Computed values

amorphous TiO2 network, reaction Ti-O + H2 → Ti-H + H-O of one molecule with one Ti-O bond, one site picked for a low TS (d(Ti–O) = 1.87 Å, CN(attacked Ti) = 5 O, CN(leaving O) = 3 Ti, ∠Ti–O–Ti = 101° and 124° to the bond), product
functional: r2SCAN+rVV10
remark: a learned potential made the glass; other bonds change too; reducing the cations instead may be far more favourable; the attacked bond doesn't fully break
distance from the attacked Ti to the leaving O: 2.09 Å
distance from the attacked Ti to the molecule's attacking H: 1.93 Å
distance from the molecule's attacking H to the transferred H: 2.12 Å
distance from the leaving O to the transferred H: 1.00 Å